DFT results

When Ca4TlPb3 [Im-3m, cubic] (wavelength: 800, thickness: 10) is calculated with DFT-PBEsol, the b* component in CIE L*a*b* color space is 10, the C* (CIE L*C*h) is 14, the solar absorptance of a flat surface is 28 %, the light transmittance τv of a layer of thickness 10 nm under daylight illumination is 49 %, the width of the hyperbolic energy window is 0.00 eV and the absolute reflectance anisotropy between polarizations at 800 nm is 0 points. We ran DFT (r2SCAN) on Zn2Al7Zr21N33 [Cm, monoclinic] (wavelength: 555, thickness: 200) and found that its b* component in CIE L*a*b* color space is -15, its C* (CIE L*C*h) is 20, its solar absorptance of a flat surface is 60 %, its light transmittance τv of a layer of thickness 200 nm under daylight illumination is 5 %, its width of the hyperbolic energy window is 0.22 eV and its absolute reflectance anisotropy between polarizations at 555 nm is 1 points. When Zn19Ta14Te18S4 [P-4m2, tetragonal] (wavelength: 555, thickness: 200) is calculated with DFT (r2SCAN), the b* component in CIE L*a*b* color space is -8, the C* (CIE L*C*h) is 8, the solar absorptance of a flat surface is 66 %, the light transmittance τv of a layer of thickness 200 nm under daylight illumination is 2 %, the width of the hyperbolic energy window is 0.00 eV and the absolute reflectance anisotropy between polarizations at 555 nm is 1 points. When Mg4Ti2O3N3 [P-3m1, trigonal] (wavelength: 555, thickness: 200) is calculated with DFT-PBEsol, the b* component in CIE L*a*b* color space is -4, the C* (CIE L*C*h) is 19, the solar absorptance of a flat surface is 70 %, the light transmittance τv of a layer of thickness 200 nm under daylight illumination is 4 %, the width of the hyperbolic energy window is 0.63 eV and the absolute reflectance anisotropy between polarizations at 555 nm is 5 points.